DFT results

α-germanium nitride by HSE06 → calculated minimum direct energy gap 3.91 eV
Zn$_4$Se$_3$S (I-42m) by HSE06 → calculated minimum direct energy gap 2.53 eV, calculated band gap with SOC 2.42 eV, density 4.93 g/cm³, ΔE vs. competing phases 6 meV/atom
AgHg$_2$BSe$_4$ (I-4) by HSE06 → calculated minimum direct energy gap 0.67 eV, calculated band gap with SOC 0.57 eV
tetragonal silver indium sulfide by HSE06 → calculated minimum direct energy gap 1.52 eV, calculated band gap with SOC 1.51 eV, density 4.80 g/cm³, ΔE vs. competing phases -63 meV/atom; vs experimental value: band gap 1.87 eV (chalcopyrite, direct), band gap 1.87 eV (tetragonal chalcopyrite), density 5 g/cm³ (chalcopyrite, low-temperature form)